Computed values

Task: estimate the LAK with a full core hole on r2SCAN geometries result for an O atom (neighbours Zn at 1.88 Å (which has 4 O), Zn at 1.94 Å (3 O), In at 2.11 Å (5 O), Zn at 2.41 Å (5 O); 3.21 Å from the defect) at an O vacancy (charge 0; the missing O was bonded to 1 Ga and 3 Zn; nearest metals Zn at 1.5 Å, Zn at 1.6 Å, Zn at 1.9 Å, Ga at 2.6 Å and Zn at 3.1 Å) in amorphous In-Ga-Zn oxide (In:Ga:Zn = 1:3:6) (1 eV broadening, energy scale calibrated to ZnO's measured peak) (remark: not checked against measurements; a learned potential made the glass; includes a lasting rearrangement of the glass).
Answer: X-ray absorption cross-section σ at O K-edge peak 1 of 4 0.77 Mb, peak absorption cross section at the oxygen K edge (2nd peak out of 4) 0.85 Mb, σ_peak (O K-edge XAS, peak 3 of 4) 0.57 Mb and maximum cross-section of the 4th of 4 peaks in the O K-edge absorption spectrum 0.36 Mb

Task: estimate the a collision-limit estimate on ωB97M(2)//PBE0-D3(BJ) result for the gas-phase reaction InMe2(dmp) → InMe(dmp) + Me (dmp: 3-dimethylaminopropyl) (remark: not checked against measurements).
Answer: log10 of an upper bound on the high-pressure rate constant in s⁻¹ at 200 °C -12.7, log10 of an upper bound on the high-pressure rate constant in s⁻¹ at 300 °C -7.3 and log10 of an upper bound on the high-pressure rate constant in s⁻¹ at 400 °C -3.5